DFT-r2SCAN gives Y2NiAuAl6 [P4mm] an average QTAIM atomic volume of Y of 16.5 Å^3, an average QTAIM atomic volume of Ni of 28.1 Å^3, an average QTAIM atomic volume of Au of 35.9 Å^3 and an average QTAIM atomic volume of Al of 14.8 Å^3.

DFT-r2SCAN gives Y3Rh6Si5 [Pmmn] an average QTAIM atomic volume of Y of 14.5 Å^3, an average QTAIM atomic volume of Rh of 19.6 Å^3 and an average QTAIM atomic volume of Si of 14.7 Å^3.

DFT-r2SCAN predicts that TbPdAl [Pnma] has an average QTAIM atomic volume of Tb of 17.5 Å^3, an average QTAIM atomic volume of Pd of 29.1 Å^3 and an average QTAIM atomic volume of Al of 12.8 Å^3.

r²SCAN+rVV10 gives Rb2HgUCl6 [P21/m] an average QTAIM atomic volume of Rb of 29.4 Å^3, an average QTAIM atomic volume of Hg of 45.3 Å^3, an average QTAIM atomic volume of U of 18.7 Å^3 and an average QTAIM atomic volume of Cl of 33.6 Å^3.

DFT-r2SCAN gives Y2InN [Cmcm] an average QTAIM atomic volume of Y of 16.8 Å^3, an average QTAIM atomic volume of In of 32.1 Å^3 and an average QTAIM atomic volume of N of 16.3 Å^3.

DFT-r2SCAN predicts that Sc2MgAg [P4/mmm] has an average QTAIM atomic volume of Sc of 14.8 Å^3, an average QTAIM atomic volume of Mg of 23.1 Å^3 and an average QTAIM atomic volume of Ag of 33.1 Å^3.

r²SCAN+rVV10 predicts that LiPbP [R-3m] has an average QTAIM atomic volume of Li of 3.7 Å^3, an average QTAIM atomic volume of Pb of 30.1 Å^3 and an average QTAIM atomic volume of P of 34.3 Å^3.

DFT-r2SCAN predicts that SrIrBN [P4/nmm] has an average QTAIM atomic volume of Sr of 16.4 Å^3, an average QTAIM atomic volume of Ir of 18.6 Å^3, an average QTAIM atomic volume of B of 4.9 Å^3 and an average QTAIM atomic volume of N of 17.4 Å^3.

r²SCAN+U predicts that Cs2Rb3PuO6 [C2/m] has an average QTAIM atomic volume of Cs of 33.8 Å^3, an average QTAIM atomic volume of Rb of 27.5 Å^3, an average QTAIM atomic volume of Pu of 13.3 Å^3 and an average QTAIM atomic volume of O of 16.8 Å^3.

r²SCAN+U predicts that hematophanite-type Pb4Fe3O8Br has an average QTAIM atomic volume of Pb of 21.1 Å^3, an average QTAIM atomic volume of Fe of 8.2 Å^3, an average QTAIM atomic volume of O of 12.6 Å^3 and an average QTAIM atomic volume of Br of 32.6 Å^3.

r²SCAN+U gives MnScO3 [P21/c] an average QTAIM atomic volume of Mn of 7.9 Å^3, an average QTAIM atomic volume of Sc of 8.5 Å^3 and an average QTAIM atomic volume of O of 12.1 Å^3.

DFT-r2SCAN gives Y5Sc4Mg [P2/m] an average QTAIM atomic volume of Y of 26.1 Å^3, an average QTAIM atomic volume of Sc of 31.7 Å^3 and an average QTAIM atomic volume of Mg of 30.7 Å^3.

DFT-r2SCAN gives KAu(IO3)4 [C2] an average QTAIM atomic volume of K of 20.3 Å^3, an average QTAIM atomic volume of Au of 18.8 Å^3, an average QTAIM atomic volume of I of 16.7 Å^3 and an average QTAIM atomic volume of O of 15.6 Å^3.

DFT-r2SCAN gives Ba2CaPt7B2 [R-3m] an average QTAIM atomic volume of Ba of 22.3 Å^3, an average QTAIM atomic volume of Ca of 12.4 Å^3, an average QTAIM atomic volume of Pt of 20.7 Å^3 and an average QTAIM atomic volume of B of 6.3 Å^3.

r²SCAN+rVV10 predicts that BaCa2F [Fd-3m] has an average QTAIM atomic volume of Ba of 43.8 Å^3, an average QTAIM atomic volume of Ca of 46.2 Å^3 and an average QTAIM atomic volume of F of 16.5 Å^3.

DFT-r2SCAN predicts that BaLaNi10 [Pmmm] has an average QTAIM atomic volume of Ba of 21.4 Å^3, an average QTAIM atomic volume of La of 19.1 Å^3 and an average QTAIM atomic volume of Ni of 13.2 Å^3.